First-principles data

α-cristobalite SiO2 (101) with silanol number α_OH = 4.9 nm⁻² (single silanols), N atom (in C9H24HfN3; bonded to 2 C and Hf; one of 3 alike) of the adsorbed product of the step O-H* + Hf(NEtMe)4 → O-Hf(NEtMe)3* + HNEtMe, at a coverage of 0.61/nm² by r²SCAN+rVV10 (remark: the product may have lower forms) => bond length N-C 1.45 Å, bond length N-Hf 2.04 Å, height above the adsorbate-free surface's top heavy atom 2.4 Å